DFT results

crystal, space group, method, lowest optical phonon frequency at Γ (imaginary shown as negative) [1/cm]
orthorhombic BaH2TeO2F4, Pmn21, SevenNet-0 (machine-learned potential), 49.23
tetragonal Cs2Ga3, I4/mmm, PET-MAD-S 1.6 (machine-learned potential), 37.63
orthorhombic Sc2Ru3In, Cmmm, PET-OMAD-S (machine-learned potential), 90.22
trigonal Mg2Pd3Sb, P-3m1, PBEsol, 44.70
tetragonal Fe3Al5, P4/mmm, PBEsol, 133.7
Ti3GeC, Cmcm, PBEsol, 143.8
rhombohedral HgPbO3, R-3, PBEsol, 52.45
tetragonal ScTiP, P4/nmm, PBEsol, 187.9